compound  case  method  remark  result
clean TiN (100) facet  reaction Ru(EtCp)2 → C14H17Ru* + H* (by C-H scission, on the surface's metal atoms; Ru(EtCp)2 = bis(ethylcyclopentadienyl)ruthenium) at a full inhibitor layer of 1-octanethiol (bound by OctSH → C8H17S* + ½ H2; 5.6 per nm²), 1.78 nm² periodic slab model  optB88-vdW//r²SCAN+rVV10  not checked against measurements; from a constrained structure, not a true saddle; its electronic state is in doubt  activation barrier from the adsorbed state 7.20 eV
amorphous SiO2 with 4.1 OH per nm²  reaction O-H* + GaCl3 → O-GaCl2* + HCl at a full inhibitor layer of (dimethylamino)trimethylsilane (bound by SiMe3(NMe2) + H* → SiC3H9* + C2H7N; 2.8 per nm²), less one molecule per cell,, 1.45 nm² cell, gas at 10 Pa  transition-state theory on HSE06-D3(BJ)//r²SCAN+rVV10  not checked against measurements; one patch of a glass that a learned potential made; the slab has a lower form; with estimated vibrations  log₁₀ of the net reaction rate per surface site (s⁻¹) at 150 °C, side reactions ignored 1.7; log₁₀ of the net reaction rate per surface site (s⁻¹) at 250 °C, side reactions ignored 1.5; log₁₀ of the net reaction rate per surface site (s⁻¹) at 350 °C, side reactions ignored 1.1